{"formula": "NbMoS3Se", "sg": "P3m1", "case": "(10-10) in-plane biaxial strain of -1.2%", "xc": "rev-vdW-DF2", "density of states within about 0.2 eV of the Fermi level [states/eV per atom]": 0.463, "energy relative to the unstrained cell [meV/atom]": 2.557, "mean in-plane stress, positive in tension [GPa]": -1.591}
{"formula": "MgCu2-type CaAl2", "case": "(001) in-plane biaxial strain of +1%", "xc": "PBEsol", "density of states within about 0.2 eV of the Fermi level [states/eV per atom]": 0.458, "energy relative to the unstrained cell [meV/atom]": 1.757, "mean in-plane stress, positive in tension [GPa]": 1.314}
{"formula": "Ag6ZnSn", "sg": "Pmm2", "case": "pressure: 10 GPa", "xc": "PW91", "density of states within about 0.2 eV of the Fermi level [states/eV per atom]": 0.313}
{"formula": "ZrVN2", "sg": "P4/mmm", "case": "uniaxial strain ε = +1.5% along [110]", "xc": "PBEsol", "density of states within about 0.2 eV of the Fermi level [states/eV per atom]": 0.750, "mean Fermi velocity [10⁵ m/s]": 4.113, "spin polarisation near the Fermi level [%]": 36.62, "largest spin moment on one atom [μB]": 0.781, "energy relative to the unstrained cell [meV/atom]": 3.637, "uniaxial stress, positive in tension [GPa]": 7.287}